Calculated properties

Formula & Space group & System & Functional & Remark & Result \\
\hline
MFM capacitor of tetragonal (P4mm) PbTiO$_3$ (001) with its VN(001) top and bottom electrodes shorted & - & 17 cation planes thick, ending in TiO2, rock-salt VN strained to fit the film, abrupt single-domain model & r2SCAN+rVV10 & not checked against measurements & principal strain ε$_{min}$ of the electrode constrained to the film lattice (negative if compressive) -5.3 %; first principal strain ε$_1$ of the electrode lattice-matched to the film (tension positive) -5.3 % \\
polar orthorhombic (Pca21) HfO2 with Y on 12.5% of the cation sites and F on 6.25% of the anion sites & - & stress-free, one quasi-random Hf28Y4O60F4 cell, uniform polarization reversal with the polar and spacer layers swapping roles & DFT (r2SCAN) & not checked against measurements & total energy change on polarization reversal with the dopant configuration frozen 67.7 meV per formula unit; c-axis spontaneous polarization, half the polarization change on switching 47.2 μC/cm2 \\
ruthenium aluminide & Pm-3m & Ti on Al's site at the antiphase boundary on (112), with a shift of 1/2[11-1], after sliding sideways from the ideal structure & DFT (r2SCAN) & not checked against measurements & E$_{seg}$ at the site nearest the fault plane, negative for binding 0.032 eV \\
wurtzite gallium nitride & - & Cr incorporated on the Ga sublattice, charge +1, spin 1, about C3v symmetry, nucleus: Ga with 4 N at 1.93 to 2.00 Å, 3.18 Å from the atom with the most spin, mean of 3 alike & r2SCAN on HSE06 geometries & - & nuclear quadrupole coupling constant (NQCC) of gallium-69 17.2 MHz; N↑ − N↓ in the atom's Voronoi cell 0.008 electrons \\
gaseous BF2(NH2) & - & name: aminodifluoroborane & ωB97X-D3(BJ) & - & Hirshfeld charge on B 0.33 e; q$_{Hirshfeld}$ per F atom -0.17 e; net Hirshfeld charge on the amido (NH2) group 0.00 e \\
freestanding (111)-oriented Hf$_{0.5}$Zr$_{0.5}$O$_2$ thin film 5 cation layers thick, cut from the ferroelectric orthorhombic Pca2_1 phase & - & polar axis c, Hf and Zr in alternate planes, with 4 × (O added as a peroxide) on each face per 45 Å² cell & one-shot HSE06 on r2SCAN+rVV10 orbitals and geometries & not checked against measurements & E$_{rel}$ of the parent crystal (reference: bulk monoclinic P21/c) 66.1 meV per cation; IE shift vs. bare film (from bulk E$_v$, avg. of both faces) 0.71 eV \\
amorphous In-Ga-Zn oxide (In:Ga:Zn = 1:3:6) & - & O atom (bonded to 2 In and 1 Zn at 1.97 to 2.15 Å), defect-free, quenched sample 4 & LAK on r2SCAN geometries & such values missed their lab check; a learned potential made the glass & ¹⁷O quadrupole coupling C_Q (eQV_zz/h) -2.70 MHz \\
monoclinic HfO$_2$ (P21/c) & - & clamped to the polar phase's (011) plane at -3% biaxial strain, in its own lowest orientation & r2SCAN+rVV10 & not checked against measurements & pseudocubic lattice parameter, shortest axis 5.074 angstrom; intermediate pseudocubic lattice constant 5.135 angstrom; longest cell edge in the pseudocubic setting 5.369 angstrom \\
interface model 2 of SiO$_2$ on Si(001) & - & Si dangling bond (backed by three Si, a centre of the Pb family) near the interface, 1.2 Å into the Si from interface 2, total charge 0, reaction: Si-H + H2O → Si-OH + H2 & r2SCAN+rVV10 + transition-state theory with a kT/h prefactor & one path at one site in one model; a route with other bond changes is lower; not checked against measurements & log10 of the zero-point-energy-corrected forward reaction frequency in Hz (s⁻¹) at 125 °C -8.0; log10 of the zero-point-energy-corrected forward reaction frequency in Hz (s⁻¹) at 400 °C 0.8; log10(k$_{rev}$/s⁻¹) with zero-point energy correction at 125 °C -13.6; log10(k$_{rev}$/s⁻¹) with zero-point energy correction at 400 °C -2.5 \\
the aqueous cleavage of the Si-O bond of SiF2-O in the ring SiF2O(SiH2O)3 (a cluster model of SiO2) by HF & - & 3 further explicit waters, etchant at 1 mol/L, associative path & ωB97M-V/C-PCM//B3LYP-D4 & this method missed its lab check; in ωB97M-V/SMD it lies below a neighboring minimum, so is no barrier from that side & free energy of the H-transfer transition state TS3 relative to the isolated reactants at 25 °C 38.7 kJ/mol \\
silica & P3$_1$21 & α-quartz structure, in tension along [2-1-13], other stresses relaxed & DFT-PBEsol & the indices depend on the axes' setting, which may be turned 180° about c from the usual one & tensile Cauchy stress σ at a strain of 27.5% 42.5 GPa; tensile Cauchy stress σ at a strain of 28.7% 44.2 GPa; tensile Cauchy stress σ at a strain of 29.4% 44.8 GPa \\
Si & Fd-3m & ordered alloy with Al on 1 of 16 Si sites, neutral Si15Al cell of symmetry F-43m, in shear on (111) along [11-2], other stresses relaxed & DFT (r2SCAN) & not checked against measurements; earlier instabilities weren't tested & ideal shear strength (first maximum of the true stress) 8.21 GPa; critical engineering shear strain at the stress peak 31.5 %; change in ideal shear strength relative to the pure host -13.1 % \\